Simulation summary

At the GGA-PBEsol level, FeCo2Pt (space group C2/m) shows a volume of 12.2 Å³/atom.

According to GGA-PBEsol, a two-dimensional crystal of VReS4 has an ionization energy of 5.70 eV.